Al<sub>2</sub>InN<sub>4</sub>Sc (Pm)
functional: PET-OMAD-S (machine-learned potential)
remark: doubtful: the cell and its end members may not have kept one structure
mixing energy relative to InAlN<sub>2</sub> and ScAlN<sub>2</sub> in the Pmn21 structure: 18.05 meV/atom